With PBEsol, we obtain for yavapaiite-type SrGeP<sub>2</sub>O<sub>8</sub> in C2/m, monoclinic (+1% uniaxial strain along [010]) a lowest zone-center optical phonon frequency (negative if imaginary) of 36.72 cm⁻¹, an orientationally averaged electronic relative permittivity ε<sub>r</sub>,∞ of 3.023 and an isotropically averaged refractive index n(λ → ∞) of 1.739. With PBEsol, we obtain for trigonal AgAuTe<sub>2</sub> in P3m1, trigonal (remark: without LO-TO splitting) a maximum zone-center phonon frequency (no LO-TO splitting) of 154 cm⁻¹.